Q: What does r²SCAN+rVV10 give for Na2Ge3O7 in Cmc2_1?
A: The net magnetization is 0.0 μB per atom.